Relaxed structures from a DFT study of these cases:
- (cyclopentadienyl)tris(dimethylamido)hafnium adsorbed on chlorinated monoclinic HfO2(-111), with 2.3 terminal Cl and 6.9 bridging Cl per nm²
- the reaction Cl* + HfCp(NMe2)3 → NMe2* + Hf(C5H5)Cl(NMe2)2 (HfCp(NMe2)3 = (cyclopentadienyl)tris(dimethylamido)hafnium) on chlorinated monoclinic HfO2(-111), with 2.3 terminal Cl and 6.9 bridging Cl per nm²

They can include metastable forms and reference structures, such as a clean host or a free molecule. Learned potentials proposed many of the starting structures, and made any amorphous part.

A slab (C11Cl24H23Hf37N3O60), relaxed in r2SCAN+rVV10 with the first 42 atoms held:
158
Lattice="11.8704 0 0 -4.9449 11.0328 0 0 0 32.5" pbc="T T F"
Cl 4.512 2.11 6
Cl -1.092 5.788 6.001
Cl 5.172 9.465 6
Cl -0.351 2.509 6.469
Cl 5.913 6.187 6.468
Cl 0.31 9.863 6.469
Cl 7.944 3.608 6.684
Cl 2.34 7.286 6.684
Cl -3.265 10.963 6.684
Cl 7.888 0.628 6.99
Cl 2.283 4.305 6.99
Cl -3.322 7.982 6.99
O 10.39 0.469 8.192
Hf 9.594 2.335 8.177
O 4.785 4.146 8.191
Hf 3.989 6.012 8.177
O -0.821 7.824 8.192
Hf -1.616 9.69 8.177
Hf 3.752 2.41 8.281
Hf -1.853 6.087 8.281
Hf 4.412 9.765 8.281
O 4.139 0.48 8.472
O -1.466 4.158 8.473
O 4.799 7.835 8.473
Hf 6.124 0.074 8.667
Hf 0.519 3.752 8.666
Hf 6.784 7.429 8.666
O 1.78 2.051 8.759
O 8.045 5.728 8.76
O 2.44 9.406 8.759
Hf 0.452 0.42 8.874
Hf 6.717 4.098 8.874
Hf 1.112 7.775 8.874
O 5.896 2.092 9.122
O 0.29 5.77 9.122
O 6.556 9.447 9.122
O -0.585 2.196 9.509
O 5.68 5.873 9.509
O 0.076 9.551 9.509
O 8.383 2.891 9.671
O 2.778 6.569 9.671
O -2.828 10.246 9.671
O 3.761 2.921 10.389
O -1.846 6.6 10.388
O 4.42 10.276 10.387
O 6.624 0.191 10.748
O 1.019 3.868 10.747
O 7.283 7.545 10.747
O 0.229 0.289 10.985
O 6.495 3.967 10.985
O 0.889 7.644 10.986
Hf 5.439 2.032 11.284
Hf -0.167 5.71 11.283
Hf 6.099 9.387 11.282
O -1.414 4.087 11.45
O 4.192 0.409 11.45
O 4.851 7.764 11.452
Hf -0.273 2.315 11.621
Hf 5.992 5.993 11.623
Hf 0.386 9.671 11.626
Hf 8.527 3.479 11.666
Hf 2.922 7.154 11.667
Hf -2.682 10.831 11.667
O 9.672 1.692 11.827
O 4.067 5.367 11.83
O -1.538 9.046 11.828
Hf 8.428 0.063 11.978
Hf 2.824 3.738 11.981
Hf -2.782 7.417 11.981
O 1.756 1.819 12.293
O 8.019 5.499 12.296
O 2.414 9.175 12.293
O 7.238 1.911 12.516
O 1.634 5.584 12.517
O -3.971 9.263 12.514
O 4.496 2.839 12.887
O -1.108 6.52 12.882
O 5.156 10.199 12.881
O -0.119 2.909 13.637
O 6.141 6.582 13.644
O 0.532 10.258 13.648
O 8.843 3.589 13.75
O 3.241 7.261 13.751
O -2.362 10.941 13.751
O 7.975 0.002 14.139
O 2.375 3.675 14.145
O -3.236 7.358 14.147
Hf 1.55 1.674 14.407
Hf 7.813 5.357 14.413
Hf 2.207 9.033 14.408
O 0.207 0.058 14.497
O 6.473 3.737 14.509
O 0.871 7.409 14.508
Hf 7.733 2.022 14.571
Hf 2.13 5.697 14.572
Hf -3.478 9.379 14.574
O 9.718 1.624 14.797
O 4.114 5.298 14.814
O -1.493 8.975 14.812
Hf 4.5 3.365 14.989
Hf -1.1 7.046 14.988
Hf 5.16 10.725 14.98
O 3.458 1.626 15.131
Hf -1.354 3.446 15.128
O -2.141 5.309 15.116
Hf 4.912 7.122 15.139
O 4.124 8.984 15.11
Hf -0.697 10.795 15.155
Cl 5.988 1.473 16.266
Cl 0.387 5.13 16.263
Cl 6.636 8.833 16.27
Cl 0.299 2.152 16.592
Cl 6.585 5.852 16.609
Cl 0.996 9.519 16.6
Cl 8.597 3.262 16.811
Cl 2.99 6.935 16.816
Cl -2.642 10.592 16.808
Cl 9.338 0.001 17.266
Cl 3.776 3.67 17.291
Cl -1.773 7.339 17.292
H 4.605 0.116 18.468
H 7.626 7.62 18.924
H 1.766 2.185 18.97
H 5.543 8.834 19.03
H 11.184 1.124 19.246
H 3.774 1.446 19.277
C 4.306 0.514 19.452
H -0.428 8.86 19.472
C 1.275 1.95 19.902
C 7.845 7.969 19.944
H 5.246 0.748 19.979
C -0.018 1.403 20.048
H -2.938 7.995 20.041
C 5.818 9.189 20.036
N 7.25 9.268 20.203
H 5.341 10.157 20.181
N -1.433 10.593 20.185
C -0.643 9.39 20.412
H 7.464 7.204 20.64
H 5.372 8.479 20.751
H 0.323 9.64 20.876
Hf -3.348 10.68 20.962
H -1.159 8.7 21.081
C 1.824 2.136 21.195
C -0.27 1.246 21.432
H 2.806 2.527 21.415
H 10.704 0.836 21.874
C 0.866 1.706 22.142
H 7.218 8.519 22.827
N -2.979 9.777 22.755
H -1.244 10.926 23.043
H 0.985 1.712 23.215
C -3.842 8.864 23.471
C -1.895 10.242 23.595
H -3.286 7.982 23.824
H -1.272 9.404 23.946
H 7.58 9.333 24.362
H -2.26 10.769 24.491

A slab (C11Cl24H23Hf37N3O60), relaxed in r2SCAN+rVV10 with the first 42 atoms held:
158
Lattice="11.8704 0 0 -4.9449 11.0328 0 0 0 32.5" pbc="T T F"
Cl 4.512 2.11 6
Cl -1.092 5.788 6.001
Cl 5.172 9.465 6
Cl -0.351 2.509 6.469
Cl 5.913 6.187 6.468
Cl 0.31 9.863 6.469
Cl 7.944 3.608 6.684
Cl 2.34 7.286 6.684
Cl -3.265 10.963 6.684
Cl 7.888 0.628 6.99
Cl 2.283 4.305 6.99
Cl -3.322 7.982 6.99
O 10.39 0.469 8.192
Hf 9.594 2.335 8.177
O 4.785 4.146 8.191
Hf 3.989 6.012 8.177
O -0.821 7.824 8.192
Hf -1.616 9.69 8.177
Hf 3.752 2.41 8.281
Hf -1.853 6.087 8.281
Hf 4.412 9.765 8.281
O 4.139 0.48 8.472
O -1.466 4.158 8.473
O 4.799 7.835 8.473
Hf 6.124 0.074 8.667
Hf 0.519 3.752 8.666
Hf 6.784 7.429 8.666
O 1.78 2.051 8.759
O 8.045 5.728 8.76
O 2.44 9.406 8.759
Hf 0.452 0.42 8.874
Hf 6.717 4.098 8.874
Hf 1.112 7.775 8.874
O 5.896 2.092 9.122
O 0.29 5.77 9.122
O 6.556 9.447 9.122
O -0.585 2.196 9.509
O 5.68 5.873 9.509
O 0.076 9.551 9.509
O 8.383 2.891 9.671
O 2.778 6.569 9.671
O -2.828 10.246 9.671
O 3.759 2.921 10.386
O -1.845 6.599 10.389
O 4.42 10.276 10.388
O 6.624 0.19 10.747
O 1.019 3.868 10.747
O 7.284 7.546 10.747
O 0.229 0.289 10.985
O 6.495 3.966 10.985
O 0.89 7.645 10.985
Hf 5.439 2.032 11.28
Hf -0.167 5.711 11.285
Hf 6.099 9.387 11.284
O 4.851 7.765 11.45
O 4.192 0.409 11.451
O -1.412 4.087 11.451
Hf -0.273 2.315 11.624
Hf 5.992 5.993 11.621
Hf 0.387 9.672 11.624
Hf 8.529 3.477 11.666
Hf 2.922 7.155 11.667
Hf -2.683 10.832 11.668
O 9.673 1.691 11.83
O 4.066 5.369 11.826
O -1.538 9.047 11.83
Hf 8.431 0.061 11.982
Hf 2.822 3.74 11.978
Hf -2.781 7.418 11.982
O 1.754 1.819 12.296
O 8.022 5.497 12.292
O 2.413 9.176 12.297
O 7.24 1.907 12.513
O 1.632 5.587 12.518
O -3.972 9.264 12.517
O 4.494 2.841 12.878
O -1.107 6.523 12.885
O 5.158 10.197 12.885
O -0.124 2.902 13.646
O 6.146 6.59 13.635
O 0.534 10.26 13.647
O 8.852 3.586 13.749
O 3.235 7.266 13.751
O -2.366 10.94 13.753
O 7.977 0.002 14.145
O 2.369 3.677 14.141
O -3.232 7.356 14.145
Hf 1.548 1.676 14.413
Hf 7.815 5.356 14.407
Hf 2.205 9.035 14.413
O 0.206 0.057 14.513
O 6.477 3.738 14.486
O 0.868 7.413 14.517
Hf 7.735 2.025 14.565
Hf 2.126 5.698 14.573
Hf -3.479 9.377 14.574
O 9.718 1.622 14.818
O 4.112 5.302 14.791
O -1.494 8.978 14.817
Hf 4.504 3.37 14.974
Hf -1.106 7.047 14.996
Hf 5.158 10.723 14.996
O 3.464 1.629 15.116
Hf -1.353 3.443 15.142
O -2.14 5.306 15.115
Hf 4.912 7.121 15.128
O 4.12 8.984 15.117
Hf -0.694 10.799 15.146
Cl 5.989 1.483 16.252
Cl 0.381 5.146 16.274
Cl 6.644 8.81 16.267
Cl 0.318 2.168 16.612
Cl 6.565 5.824 16.585
Cl 0.982 9.533 16.613
Cl 8.589 3.262 16.815
Cl 2.995 6.933 16.816
Cl -2.634 10.609 16.809
Cl 3.774 3.681 17.257
Cl -1.832 7.338 17.292
Cl 4.449 11.015 17.296
H 4.608 0.693 18.492
H 5.843 7.085 18.99
H 6.967 1.344 19.08
H 7.643 5.493 19.119
H 2.048 2.996 19.42
C 4.338 0.91 19.54
H 3.292 1.211 19.544
H 2.596 5.602 19.498
C 5.483 6.742 19.973
H 4.406 6.902 20.005
C 6.569 1.448 20.102
N 5.193 1.92 20.115
C 7.267 5.192 20.107
H -0.522 10.986 20.081
N 5.825 5.359 20.215
C 2.314 3.553 20.304
H 7.563 4.154 20.269
C 2.599 4.934 20.346
H 6.65 0.458 20.577
H 7.225 2.124 20.653
H 5.948 7.409 20.717
H 7.799 5.804 20.852
Hf 4.776 3.755 20.969
C 2.458 3.033 21.613
C 2.914 5.275 21.685
H 2.326 2.002 21.905
H 3.194 6.254 22.045
C 2.822 4.1 22.469
N 5.897 3.504 22.658
H 5.493 1.451 22.82
H 6.422 5.524 22.873
C 5.868 2.278 23.427
H 3.016 4.027 23.529
C 6.405 4.6 23.455
H 6.873 2.008 23.784
H 7.428 4.399 23.805
H 5.225 2.363 24.319
H 5.79 4.777 24.353

A slab (C11Cl24H23Hf37N3O60), relaxed in r2SCAN+rVV10 with the first 42 atoms held:
158
Lattice="11.8704 0 0 -4.9449 11.0328 0 0 0 32.5" pbc="T T F"
Cl 4.512 2.11 6
Cl -1.092 5.788 6.001
Cl 5.172 9.465 6
Cl -0.351 2.509 6.469
Cl 5.913 6.187 6.468
Cl 0.31 9.863 6.469
Cl 7.944 3.608 6.684
Cl 2.34 7.286 6.684
Cl -3.265 10.963 6.684
Cl 7.888 0.628 6.99
Cl 2.283 4.305 6.99
Cl -3.322 7.982 6.99
O 10.39 0.469 8.192
Hf 9.594 2.335 8.177
O 4.785 4.146 8.191
Hf 3.989 6.012 8.177
O -0.821 7.824 8.192
Hf -1.616 9.69 8.177
Hf 3.752 2.41 8.281
Hf -1.853 6.087 8.281
Hf 4.412 9.765 8.281
O 4.139 0.48 8.472
O -1.466 4.158 8.473
O 4.799 7.835 8.473
Hf 6.124 0.074 8.667
Hf 0.519 3.752 8.666
Hf 6.784 7.429 8.666
O 1.78 2.051 8.759
O 8.045 5.728 8.76
O 2.44 9.406 8.759
Hf 0.452 0.42 8.874
Hf 6.717 4.098 8.874
Hf 1.112 7.775 8.874
O 5.896 2.092 9.122
O 0.29 5.77 9.122
O 6.556 9.447 9.122
O -0.585 2.196 9.509
O 5.68 5.873 9.509
O 0.076 9.551 9.509
O 8.383 2.891 9.671
O 2.778 6.569 9.671
O -2.828 10.246 9.671
O 3.76 2.922 10.389
O -1.846 6.599 10.388
O 4.42 10.275 10.387
O 6.624 0.19 10.747
O 1.019 3.868 10.747
O 7.283 7.545 10.747
O 0.229 0.289 10.985
O 6.494 3.967 10.985
O 0.889 7.644 10.986
Hf 5.438 2.032 11.284
Hf -0.167 5.71 11.284
Hf 6.1 9.386 11.282
O 4.192 0.409 11.449
O -1.413 4.087 11.45
O 4.851 7.764 11.452
Hf -0.273 2.315 11.621
Hf 5.992 5.992 11.623
Hf 0.386 9.671 11.624
Hf 8.528 3.478 11.666
Hf 2.922 7.153 11.667
Hf -2.683 10.832 11.667
O 9.672 1.691 11.828
O 4.067 5.368 11.829
O -1.538 9.047 11.828
Hf 8.428 0.062 11.979
Hf 2.823 3.739 11.982
Hf -2.781 7.417 11.982
O 1.755 1.819 12.294
O 8.02 5.497 12.295
O 2.415 9.174 12.293
O 7.238 1.909 12.514
O 1.632 5.584 12.519
O -3.971 9.264 12.516
O 4.495 2.84 12.886
O -1.108 6.523 12.883
O 5.158 10.199 12.882
O -0.123 2.906 13.639
O 6.141 6.579 13.642
O 0.534 10.261 13.645
O 8.846 3.584 13.749
O 3.238 7.259 13.751
O -2.362 10.941 13.752
O 7.977 0.001 14.14
O 2.37 3.677 14.147
O -3.235 7.356 14.144
Hf 1.549 1.677 14.409
Hf 7.812 5.355 14.412
Hf 2.206 9.032 14.408
O 0.21 0.059 14.506
O 6.473 3.736 14.504
O 0.868 7.412 14.511
Hf 7.734 2.022 14.568
Hf 2.125 5.699 14.575
Hf -3.476 9.378 14.573
O 9.718 1.621 14.812
O 4.11 5.297 14.813
O -1.491 8.977 14.813
Hf 4.501 3.366 14.991
Hf -1.107 7.045 14.993
Hf 5.16 10.721 14.982
O 3.46 1.627 15.127
Hf -1.353 3.443 15.135
O -2.14 5.304 15.107
Hf 4.91 7.12 15.136
O 4.121 8.982 15.111
Hf -0.695 10.798 15.149
Cl 5.992 1.472 16.26
Cl 0.377 5.15 16.274
Cl 6.639 8.823 16.252
Cl 0.319 2.171 16.597
Cl 6.578 5.844 16.605
Cl 0.992 9.525 16.6
Cl 8.594 3.261 16.811
Cl 2.991 6.934 16.817
Cl -2.624 10.598 16.822
Cl 3.781 3.661 17.294
Cl -1.858 7.336 17.28
Cl 4.431 11.01 17.284
H 4.583 0.551 18.531
H 11.683 0.368 18.872
H 7.144 7.754 18.876
H -0.329 9.076 19.042
H 1.985 1.923 19.076
H 6.394 9.298 19.319
C 4.526 0.657 19.629
C 6.837 8.388 19.723
C 0.224 0.766 19.787
H 4.083 1.63 19.837
C 1.362 1.593 19.894
H 5.564 0.671 19.994
C -0.458 9.36 20.095
N -1.17 10.62 20.231
H -2.978 6.79 20.284
H 6.047 7.835 20.257
H -0.998 8.542 20.58
N 7.959 8.673 20.589
H 0.54 9.415 20.554
C 11.579 0.555 21.089
C 8.487 7.414 21.095
Hf -3.004 10.448 21.121
C 1.559 1.893 21.262
H 5.771 10.989 21.339
H 7.697 6.828 21.59
H 2.36 2.49 21.675
H -2.592 7.584 21.826
C 0.531 1.257 22.003
H -0.387 10.537 22.892
N -2.393 9.956 23.002
H 0.408 1.292 23.075
H 7.54 9.286 23.47
C -1.114 10.199 23.631
C -3.372 9.484 23.96
H -0.724 9.286 24.106
H -3.048 8.546 24.436
H -1.181 10.965 24.42
H -3.548 10.213 24.767

A slab (C11Cl24H23Hf37N3O60), relaxed in r2SCAN+rVV10 with the first 42 atoms held:
158
Lattice="11.8704 0 0 -4.9449 11.0328 0 0 0 32.5" pbc="T T F"
Cl 4.512 2.11 6
Cl -1.092 5.788 6.001
Cl 5.172 9.465 6
Cl -0.351 2.509 6.469
Cl 5.913 6.187 6.468
Cl 0.31 9.863 6.469
Cl 7.944 3.608 6.684
Cl 2.34 7.286 6.684
Cl -3.265 10.963 6.684
Cl 7.888 0.628 6.99
Cl 2.283 4.305 6.99
Cl -3.322 7.982 6.99
O 10.39 0.469 8.192
Hf 9.594 2.335 8.177
O 4.785 4.146 8.191
Hf 3.989 6.012 8.177
O -0.821 7.824 8.192
Hf -1.616 9.69 8.177
Hf 3.752 2.41 8.281
Hf -1.853 6.087 8.281
Hf 4.412 9.765 8.281
O 4.139 0.48 8.472
O -1.466 4.158 8.473
O 4.799 7.835 8.473
Hf 6.124 0.074 8.667
Hf 0.519 3.752 8.666
Hf 6.784 7.429 8.666
O 1.78 2.051 8.759
O 8.045 5.728 8.76
O 2.44 9.406 8.759
Hf 0.452 0.42 8.874
Hf 6.717 4.098 8.874
Hf 1.112 7.775 8.874
O 5.896 2.092 9.122
O 0.29 5.77 9.122
O 6.556 9.447 9.122
O -0.585 2.196 9.509
O 5.68 5.873 9.509
O 0.076 9.551 9.509
O 8.383 2.891 9.671
O 2.778 6.569 9.671
O -2.828 10.246 9.671
O 3.759 2.921 10.387
O -1.846 6.599 10.389
O 4.42 10.276 10.388
O 6.624 0.19 10.747
O 1.019 3.868 10.747
O 7.284 7.545 10.747
O 0.229 0.289 10.985
O 6.495 3.967 10.985
O 0.889 7.644 10.985
Hf 5.438 2.032 11.281
Hf -0.167 5.71 11.285
Hf 6.099 9.387 11.284
O 4.191 0.409 11.451
O -1.413 4.087 11.45
O 4.851 7.764 11.45
Hf -0.273 2.315 11.623
Hf 5.992 5.993 11.622
Hf 0.387 9.671 11.622
Hf 8.528 3.478 11.666
Hf 2.922 7.155 11.667
Hf -2.683 10.831 11.668
O 9.673 1.691 11.83
O 4.066 5.369 11.829
O -1.538 9.046 11.829
Hf 8.43 0.061 11.981
Hf 2.823 3.739 11.98
Hf -2.781 7.417 11.982
O 1.754 1.819 12.296
O 8.02 5.498 12.295
O 2.414 9.175 12.295
O 7.239 1.91 12.514
O 1.633 5.587 12.518
O -3.973 9.262 12.516
O 4.497 2.843 12.879
O -1.108 6.52 12.886
O 5.156 10.196 12.884
O -0.124 2.904 13.644
O 6.143 6.587 13.641
O 0.534 10.258 13.644
O 8.85 3.588 13.75
O 3.238 7.264 13.752
O -2.369 10.937 13.751
O 7.977 0.003 14.144
O 2.371 3.677 14.142
O -3.234 7.356 14.147
Hf 1.546 1.675 14.413
Hf 7.814 5.357 14.41
Hf 2.205 9.034 14.411
O 0.204 0.058 14.508
O 6.477 3.741 14.501
O 0.869 7.413 14.515
Hf 7.734 2.026 14.565
Hf 2.127 5.698 14.572
Hf -3.481 9.377 14.573
O 9.716 1.624 14.816
O 4.113 5.301 14.806
O -1.495 8.977 14.815
Hf 4.501 3.368 14.981
Hf -1.105 7.046 14.997
Hf 5.157 10.724 14.994
O 3.464 1.625 15.106
Hf -1.352 3.444 15.139
O -2.144 5.307 15.124
Hf 4.911 7.122 15.134
O 4.118 8.984 15.12
Hf -0.695 10.797 15.142
Cl 5.985 1.476 16.246
Cl 0.381 5.144 16.265
Cl 6.641 8.819 16.267
Cl 0.315 2.17 16.61
Cl 6.577 5.843 16.604
Cl 0.985 9.531 16.609
Cl 8.589 3.256 16.819
Cl 2.992 6.929 16.822
Cl -2.635 10.614 16.805
Cl 3.768 3.643 17.267
Cl -1.81 7.343 17.296
Cl 4.446 11.019 17.294
H 4.619 0.534 18.531
H 6.95 1.183 18.862
H 1.36 4.325 18.918
H 4.671 5.839 19.068
H 6.904 4.378 19.254
C 4.455 0.714 19.607
H 2.512 5.491 19.574
H 3.402 0.982 19.723
C 1.831 4.686 19.847
C 6.713 1.379 19.919
H 1.143 2.107 19.944
C 5.162 5.553 19.986
N 5.33 1.753 20.107
C 6.341 4.781 20.083
H -0.323 10.785 20.118
H 7.389 2.158 20.271
H 6.957 0.454 20.465
N 2.516 3.615 20.533
H 1.026 5.111 20.467
C 1.559 2.567 20.855
Hf 4.482 3.343 21.08
C 4.722 5.851 21.299
H 0.709 2.969 21.428
H 2.021 1.781 21.454
C 6.629 4.595 21.455
H 3.838 6.415 21.56
H 7.459 4.039 21.864
C 5.628 5.259 22.208
H 5.442 0.79 22.659
N 4.18 2.444 22.886
H 5.566 5.296 23.285
C 4.85 1.284 23.431
H 2.853 3.969 23.462
H 4.126 0.555 23.826
C 3.366 3.101 23.887
H 5.522 1.547 24.263
H 2.594 2.424 24.282
H 3.962 3.448 24.747

A slab (C11Cl24H23Hf37N3O60), relaxed in r2SCAN+rVV10 with the first 42 atoms held:
158
Lattice="11.8704 0 0 -4.9449 11.0328 0 0 0 32.5" pbc="T T F"
Cl 4.512 2.11 6
Cl -1.092 5.788 6.001
Cl 5.172 9.465 6
Cl -0.351 2.509 6.469
Cl 5.913 6.187 6.468
Cl 0.31 9.863 6.469
Cl 7.944 3.608 6.684
Cl 2.34 7.286 6.684
Cl -3.265 10.963 6.684
Cl 7.888 0.628 6.99
Cl 2.283 4.305 6.99
Cl -3.322 7.982 6.99
O 10.39 0.469 8.192
Hf 9.594 2.335 8.177
O 4.785 4.146 8.191
Hf 3.989 6.012 8.177
O -0.821 7.824 8.192
Hf -1.616 9.69 8.177
Hf 3.752 2.41 8.281
Hf -1.853 6.087 8.281
Hf 4.412 9.765 8.281
O 4.139 0.48 8.472
O -1.466 4.158 8.473
O 4.799 7.835 8.473
Hf 6.124 0.074 8.667
Hf 0.519 3.752 8.666
Hf 6.784 7.429 8.666
O 1.78 2.051 8.759
O 8.045 5.728 8.76
O 2.44 9.406 8.759
Hf 0.452 0.42 8.874
Hf 6.717 4.098 8.874
Hf 1.112 7.775 8.874
O 5.896 2.092 9.122
O 0.29 5.77 9.122
O 6.556 9.447 9.122
O -0.585 2.196 9.509
O 5.68 5.873 9.509
O 0.076 9.551 9.509
O 8.383 2.891 9.671
O 2.778 6.569 9.671
O -2.828 10.246 9.671
O 3.759 2.921 10.389
O -1.845 6.598 10.389
O 4.42 10.275 10.388
O 6.624 0.19 10.747
O 1.019 3.868 10.747
O 7.284 7.545 10.747
O 0.23 0.289 10.985
O 6.494 3.966 10.985
O 0.89 7.644 10.985
Hf 5.437 2.032 11.284
Hf -0.166 5.71 11.284
Hf 6.099 9.387 11.284
O 4.191 0.409 11.451
O -1.413 4.087 11.451
O 4.852 7.764 11.452
Hf -0.273 2.315 11.622
Hf 5.993 5.992 11.622
Hf 0.387 9.67 11.622
Hf 8.528 3.477 11.667
Hf 2.922 7.153 11.668
Hf -2.683 10.832 11.668
O 9.673 1.691 11.828
O 4.067 5.368 11.827
O -1.539 9.047 11.826
Hf 8.428 0.062 11.98
Hf 2.824 3.739 11.983
Hf -2.782 7.418 11.981
O 1.753 1.82 12.298
O 8.022 5.496 12.295
O 2.416 9.174 12.295
O 7.238 1.908 12.515
O 1.633 5.584 12.519
O -3.972 9.264 12.518
O 4.494 2.84 12.884
O -1.107 6.524 12.883
O 5.159 10.201 12.884
O -0.124 2.905 13.643
O 6.145 6.581 13.639
O 0.54 10.261 13.641
O 8.845 3.582 13.748
O 3.238 7.263 13.75
O -2.366 10.942 13.752
O 7.977 0.001 14.142
O -3.236 7.354 14.143
O 2.368 3.679 14.15
Hf 1.546 1.678 14.416
Hf 7.813 5.352 14.411
Hf 2.208 9.032 14.411
O 0.209 0.058 14.512
O 6.471 3.735 14.505
O 0.87 7.413 14.507
Hf 7.732 2.022 14.57
Hf 2.126 5.7 14.577
Hf -3.477 9.374 14.575
O 9.718 1.623 14.813
O 4.113 5.301 14.801
O -1.489 8.976 14.797
Hf 4.499 3.37 14.992
Hf -1.105 7.045 14.984
Hf 5.16 10.724 14.987
O 3.461 1.629 15.121
Hf -1.349 3.442 15.139
O -2.136 5.303 15.105
Hf 4.914 7.121 15.132
O 4.125 8.984 15.108
Hf -0.693 10.799 15.133
Cl 5.984 1.461 16.265
Cl 0.374 5.161 16.281
Cl 6.639 8.832 16.272
Cl 0.316 2.179 16.615
Cl 6.578 5.85 16.604
Cl 0.961 9.511 16.609
Cl 8.571 3.27 16.794
Cl 2.997 6.939 16.808
Cl -2.618 10.605 16.804
Cl 3.791 3.682 17.285
Cl -1.898 7.347 17.263
Cl 4.406 11.021 17.28
H 0.249 0.226 18.829
H 1.153 6.518 18.82
H 2.364 1.544 18.859
H -2.047 4.813 19.008
H 9.609 2.147 19.269
H -0.464 6.279 19.484
C 0.588 6.343 19.749
C 0.15 0.476 19.897
C 2.164 1.737 19.921
C 9.771 4.264 19.937
H 3.081 5.338 19.851
H 10.96 0.454 20.143
C 9.646 2.865 20.075
N 0.74 1.758 20.207
H 2.636 2.693 20.161
N 1.046 5.156 20.436
H 0.729 7.244 20.368
H 2.679 0.955 20.503
H -4.3 10.701 20.458
C 2.458 5.31 20.758
Hf 0.048 3.47 21.083
C -2.06 4.832 21.235
H 2.633 6.25 21.304
H 2.811 4.493 21.39
C 9.612 2.563 21.456
H -1.957 5.882 21.466
H 9.54 1.577 21.892
C 9.707 3.781 22.175
H 1.389 1.203 22.812
N 0.949 3.246 22.9
H 9.714 3.884 23.25
H 0.647 5.279 23.339
C 1.399 2.025 23.528
C 0.977 4.358 23.827
H 2.425 2.13 23.915
H 1.994 4.535 24.209
H 0.765 1.741 24.383
H 0.329 4.186 24.702

A slab (C11Cl24H23Hf37N3O60), relaxed in r2SCAN+rVV10 with the first 42 atoms held:
158
Lattice="11.8704 0 0 -4.9449 11.0328 0 0 0 32.5" pbc="T T F"
Cl 4.512 2.11 6
Cl -1.092 5.788 6.001
Cl 5.172 9.465 6
Cl -0.351 2.509 6.469
Cl 5.913 6.187 6.468
Cl 0.31 9.863 6.469
Cl 7.944 3.608 6.684
Cl 2.34 7.286 6.684
Cl -3.265 10.963 6.684
Cl 7.888 0.628 6.99
Cl 2.283 4.305 6.99
Cl -3.322 7.982 6.99
O 10.39 0.469 8.192
Hf 9.594 2.335 8.177
O 4.785 4.146 8.191
Hf 3.989 6.012 8.177
O -0.821 7.824 8.192
Hf -1.616 9.69 8.177
Hf 3.752 2.41 8.281
Hf -1.853 6.087 8.281
Hf 4.412 9.765 8.281
O 4.139 0.48 8.472
O -1.466 4.158 8.473
O 4.799 7.835 8.473
Hf 6.124 0.074 8.667
Hf 0.519 3.752 8.666
Hf 6.784 7.429 8.666
O 1.78 2.051 8.759
O 8.045 5.728 8.76
O 2.44 9.406 8.759
Hf 0.452 0.42 8.874
Hf 6.717 4.098 8.874
Hf 1.112 7.775 8.874
O 5.896 2.092 9.122
O 0.29 5.77 9.122
O 6.556 9.447 9.122
O -0.585 2.196 9.509
O 5.68 5.873 9.509
O 0.076 9.551 9.509
O 8.383 2.891 9.671
O 2.778 6.569 9.671
O -2.828 10.246 9.671
O 3.759 2.922 10.388
O -1.846 6.599 10.389
O 4.42 10.277 10.387
O 6.624 0.19 10.747
O 1.019 3.868 10.747
O 7.283 7.544 10.746
O 0.229 0.289 10.985
O 6.496 3.968 10.985
O 0.889 7.643 10.986
Hf 5.438 2.034 11.283
Hf -0.166 5.71 11.285
Hf 6.099 9.387 11.282
O 4.193 0.41 11.451
O -1.413 4.087 11.451
O 4.852 7.764 11.451
Hf -0.272 2.315 11.623
Hf 5.992 5.993 11.623
Hf 0.387 9.67 11.622
Hf 8.528 3.479 11.667
Hf 2.923 7.154 11.668
Hf -2.682 10.833 11.667
O 9.672 1.692 11.829
O 4.067 5.369 11.829
O -1.538 9.046 11.83
Hf 8.428 0.063 11.978
Hf 2.823 3.739 11.982
Hf -2.782 7.417 11.981
O 1.756 1.819 12.296
O 8.02 5.498 12.297
O 2.414 9.174 12.294
O 7.239 1.911 12.516
O 1.633 5.584 12.518
O -3.973 9.262 12.513
O 4.5 2.848 12.881
O -1.108 6.521 12.886
O 5.154 10.197 12.881
O -0.121 2.907 13.641
O 6.143 6.584 13.644
O 0.534 10.256 13.644
O -2.364 10.936 13.747
O 8.848 3.589 13.751
O 3.238 7.261 13.752
O 7.975 0.001 14.141
O 2.371 3.676 14.146
O -3.234 7.358 14.148
Hf 1.55 1.673 14.415
Hf 7.815 5.357 14.414
Hf 2.209 9.032 14.41
O 0.202 0.058 14.49
O 6.476 3.739 14.507
O 0.868 7.41 14.51
Hf 7.734 2.024 14.57
Hf 2.128 5.697 14.574
Hf -3.482 9.38 14.568
O 9.717 1.624 14.807
O 4.113 5.299 14.81
O -1.498 8.978 14.825
Hf 4.504 3.368 14.989
Hf -1.103 7.047 14.992
Hf 5.158 10.725 14.981
O 3.474 1.626 15.1
Hf -1.35 3.444 15.136
O -2.14 5.309 15.122
Hf 4.912 7.12 15.139
O 4.125 8.983 15.112
Hf -0.69 10.796 15.142
Cl 5.99 1.47 16.264
Cl 0.382 5.14 16.27
Cl 6.641 8.833 16.273
Cl 0.309 2.158 16.599
Cl 6.582 5.851 16.609
Cl 0.985 9.521 16.603
Cl 8.589 3.263 16.809
Cl 2.988 6.932 16.816
Cl -2.659 10.648 16.776
Cl 3.768 3.652 17.281
Cl -1.803 7.348 17.302
Cl 4.402 11.025 17.274
H 4.646 0.288 18.563
H 0.998 3.761 18.931
H -1.164 2.654 18.951
H -3.216 9.113 19.012
H -1.17 9.937 19.245
H 6.262 10.316 19.196
C -0.607 10.833 19.505
H 4.714 2.417 19.805
C -3.72 9.389 19.925
C -0.945 2.286 19.965
C 1.152 3.399 19.958
C 6.884 10.005 20.023
H 0.324 10.52 20.005
H 10.396 1.343 20.092
H 2.231 3.308 20.101
N 0.474 2.134 20.185
N 3.573 0.704 20.328
H 0.785 4.182 20.64
C 4.416 1.835 20.691
H 10.489 3.02 20.662
Hf 1.622 0.651 21.008
H 5.34 1.492 21.181
C -3.231 9.175 21.238
H 3.903 2.504 21.383
C 6.586 10.173 21.396
H -2.281 8.73 21.494
H 5.696 10.628 21.805
C -4.201 9.655 22.148
N 1.914 1.521 22.828
H 0.36 2.924 22.793
H 3.51 0.213 23.226
H -4.125 9.643 23.225
C 1.094 2.513 23.487
C 2.896 0.963 23.734
H 1.705 3.344 23.872
H 3.576 1.739 24.116
H 0.551 2.091 24.348
H 2.428 0.482 24.608
